Computed values

* orthorhombic Ba4SeTe3 (space group Pmmm), Bi_Te (site 2 of 2), 1/12 substitution: DFT-r2SCAN theoretical widest gap near the Fermi level 1.079 eV, theoretical gap between filled and empty levels 0.270 eV
* triclinic Zn7AlS5Te3 (space group P1), dopants close together: DFT-HSE06 theoretical widest gap near the Fermi level 1.124 eV, theoretical gap between filled and empty levels 1.124 eV